[PBE+D3(BJ)] bismuth telluride (Bi2Te3), nanosheet: heat of formation = -0.13 eV/atom
[DFT-r2SCAN] AgAuNb2Sc2 (Cm, #8) (remark: doubtful: it includes the strain energy of another functional's geometry): heat of formation = -0.12 eV/atom
[DFT-PBEsol] AlInN2Ti4 (P-3m1, #164), 2/2 SL: heat of formation = -1.26 eV/atom
[DFT-PBEsol] MnP-type palladium monosilicide: heat of formation = -0.61 eV/atom [experiment: formation enthalpy -57.7 kJ/mol (298 K)]
[PW91] ClILiNa (R3m, #160) (remark: doubtful: it includes the strain energy of another functional's geometry): heat of formation = -1.58 eV/atom
[DFT-PBE] Li4O6SeTe (P1, #1), 2/2 SL (remark: doubtful: it includes the strain energy of another functional's geometry): heat of formation = -1.46 eV/atom
[PET-MAD-S 1.6 (machine-learned potential)] C4Si2VW (P3m1, #156), 2/2 SL: heat of formation = 0.09 eV/atom
[DFT-PBEsol] CN2NbTaTi (Pm, #6), 1/1 SL: heat of formation = -1.01 eV/atom
[r2SCAN+rVV10] S4TaW (P-6m2, #187): heat of formation = -1.10 eV/atom
[PBE+D3(BJ)] MoS2Se2W (P-6m2, #187), 2/2 SL: heat of formation = -0.78 eV/atom
[PET-OMat-S (machine-learned potential)] CuPt-ordered In0.5Ga0.5Sb: heat of formation = -0.11 eV/atom
[optB86b-vdW] vanadium diselenide (VSe2) (P-3m1, #164) (remark: not the ground state; doubtful: it includes the strain energy of another functional's geometry): heat of formation = -0.71 eV/atom